With DFT-HSE06, we obtain for Hf_S in free-standing monolayer 1T-HfS2 (remark: such sites, shapes and spins missed their lab check) a total spin magnetisation (q = +2) of 2 μB, a total spin magnetisation (q = +1) of 1 μB, a total spin magnetisation (q = -1) of 1 μB and a total spin magnetisation (q = -2) of 0.0 μB. Calculations on 4H-SiC(0001), with one H on each top Si atom, after adsorbing 2.0 H per nm² (0.98 nm² cell) with r2SCAN+rVV10 (remark: a rebuilt layer, which a real surface needn't reach; on the hexagonally stacked one of this polytype's two terraces; this method missed its lab check on level shifts) yield a valence-band maximum (VBM) of the upper half-slab on the absolute vacuum scale of -6.35 eV and an E_LUMO − E_vac for the upper half of the slab of -3.28 eV. Calculations on a surface Cu atom (bonded to 9 Cu, and to O of the adsorbate; level with the adsorbate-free surface's top heavy atom; one of 5 alike) beside reacted H2O2 (split into 2 × OH (on Cu)) on bare Cu(111) slab (coverage 1.14 per nm²) with r2SCAN+rVV10 (remark: other products may be lower) yield a minimum Cu–Cu bond length of 2.45 Å, a longest Cu–Cu bond length of 2.70 Å and an interatomic distance of the Cu-O bond (substrate to adsorbate) of 1.98 Å. Calculations on interstitial N2 in amorphous In-Zn-O (In:Zn = 1:5) (Fermi level at the conduction band minimum, against N2 gas) with HSE06 (relaxed in HSE06) (remark: a learned potential made the glass; not checked against measurements; without dispersion) yield a site-to-site standard deviation of the formation energy E_f in the 0 charge state (sites beside voids) of 0.44 eV.